DFT results

r2SCAN ΔSCF on r2SCAN+rVV10 geometries gives a surface As atom (bonded to 3 Ga, and to Zr of the adsorbate; 0.1 Å below the adsorbate-free surface's top heavy atom) beside intact adsorbed ZrCp(NMe2)3 on bare GaAs(110) (coverage 0.74 per nm²) (remark: its lab check passed, but had no case like this) an E_B(As 3d5/2) − E_B(substrate As 3d5/2) of -0.37 eV, an As 3d5/2 XPS shift due to initial-state effects, measured from the substrate's own peak of -0.49 eV and an As 3d5/2 core-level shift from the substrate line (final-state part only) of 0.12 eV.

HSE06 ΔSCF on r2SCAN+rVV10 geometries predicts that a surface As atom (bonded to 2 In, and to O of the adsorbate; 0.2 Å above the adsorbate-free surface's top heavy atom) beside adsorbed atomic O on clean (110) surface of In0.5Ga0.5As (coverage 0.69 per nm²) (remark: its lab check passed, but had no case like this; the alloy is an ordered stand-in; a bond of the surface opens) has an E_B(As 3d5/2) − E_B(substrate As 3d5/2) of 0.63 eV.